{"compound": "YRhZn(10-10) surface", "space_group": "P-62m", "system": "18.3 Å thick", "method": "DFT-HSE06", "remark": "doubtful: it includes the strain energy of another functional's geometry", "surface energy [J/m2]": 1.36}
{"compound": "Sn2WMo2S10", "space_group": "Cm", "method": "DFT (LDA)", "remark": "doubtful: the gap is so narrow that the bands may be inverted", "mean electron effective mass [m_e]": 1.10}
{"compound": "D019 Fe3Ga", "space_group": "P63/mmc", "system": "Pt_{Fe} center, 5.56% Pt doping", "method": "DFT-PBEsol", "density of states within about 0.4 eV of the Fermi level [states/eV per atom]": 0.777, "spin polarisation near the Fermi level [%]": -15.31, "net spin moment of the cell [μB]": 37.48, "largest spin moment on one atom [μB]": 2.314}
{"compound": "Ti2Au2AlIn", "space_group": "Amm2", "method": "r²SCAN+D3(BJ)+SOC", "energy of mixing from TiAuAl and TiAuIn in the P63/mmc structure [meV/atom]": 26.98}
{"compound": "Pt2Cu3", "space_group": "C2/m", "system": "Co_{Pt} center, 1 out of 12", "method": "DFT-HSE06", "remark": "doubtful: it includes the strain energy of another functional's geometry", "substitution energy [eV]": -0.12}
{"compound": "HfNb2Mo", "space_group": "P4/mmm", "system": "(110) surface, 9.1 Å film", "method": "DFT-HSE06", "work function [eV]": 4.44}
{"compound": "Al5P2As2Sb", "space_group": "Cm", "method": "PET-OMAD-S (machine-learned potential)", "formation energy [eV/atom]": -0.40}
{"compound": "Hf2TiSe4Te2", "space_group": "C2/m", "system": "freestanding sheet, number of layers: 2", "method": "MS0", "density of states within about 0.2 eV of the Fermi level [states/eV per atom]": 0.224}
{"compound": "Sr2HfPbO6(010) surface", "space_group": "P21/c", "system": "8.8 Å thick", "method": "HISS", "remark": "doubtful: it includes the strain energy of another functional's geometry", "surface energy [J/m2]": 1.25}
{"compound": "Sr2PdAuIn4", "space_group": "Amm2", "method": "DFT-r2SCAN", "density of states within about 0.4 eV of the Fermi level [states/eV per atom]": 0.383}
{"compound": "Zr5TiZn6", "space_group": "Cmmm", "method": "DFT (LDA)", "theoretical band gap [eV]": 0.00}
{"compound": "TiRhPtAu(100) surface", "space_group": "I-4m2", "system": "9.9 Å thick", "method": "DFT-HSE06", "remark": "doubtful: it includes the strain energy of another functional's geometry", "surface energy [J/m2]": 2.13}
{"compound": "Hf3RhCu2(110) surface", "space_group": "P4/mmm", "system": "9.2 Å thick", "method": "HSE12", "work function [eV]": 3.97}
{"compound": "InSnAu4Sb2Bi4", "space_group": "Pm", "method": "DFT-HSE06", "formation energy [eV/atom]": -0.01}
{"compound": "AgCuGa4(101) surface", "space_group": "P4/mmm", "system": "3.4 Å thick", "method": "r²SCAN+rVV10", "work function [eV]": 4.42}
{"compound": "Cs2TiF6(110) surface", "space_group": "Fm-3m", "system": "6.4 Å thick", "method": "DFT-PBEsol", "surface energy [J/m2]": 0.12}